Calculated properties

| compound | case | method | remark | net Mo growth per cycle (300 °C) [atoms/nm²] |
|---|---|---|---|---|
| deposition of molybdenum on Mo(110) by thermal ALD cycles of MoO₂(CH3COCHCOCH3)2/B₂H₆ | doses: 10 Pa for 2 s then 100 Pa for 10 s, with 5 s purges, acac: acetylacetonate | a mean-field microkinetic model on optB88-vdW//rev-vdW-DF2 (worse than guessing on published processes) | this model missed its lab check; the model has no sink for the precursor's carbon, so any that stays limits growth; no growth of Mo, with solid B favoured; that may be false, as this functional puts deposition too far uphill | 0.00 |